DFT results

sp²-bonded amorphous phase of BN, reaction B-N + HCl → B-Cl + H-N of one molecule with one B-N bond, product of attack at the B of one BN3 unit, on a typical 1.47 Å bond whose leaving N was shared by 3 B at 110° and 122° to it
functional: r²SCAN+rVV10
remark: the glass is a bond-switching model; the molecule splits at another bond first
d(B–N) between the attacked and leaving atoms: 2.89 Å
B–Cl_mol distance at the attacked B: 1.77 Å
Cl–H distance (Cl from the molecule, H the transferred atom): 4.17 Å
internuclear distance r from the migrating H to the leaving-group N: 1.01 Å